Within r2SCAN, a Zn atom (bonded to 4 O; 3.93 Å from the defect) at interstitial H (charge -1; as H on metal; nearest metals Zn at 1.8 Å, In at 1.8 Å, In at 2.6 Å, In at 3.2 Å and Ga at 3.3 Å) in amorphous InGaZnO4 (remark: such values missed their lab check; a learned potential made the glass; usually not the lowest form at this charge; includes a lasting rearrangement of the glass) is found to have a zinc-67 quadrupolar coupling C_Q of -14.0 MHz and an EFG asymmetry parameter η of 0.56.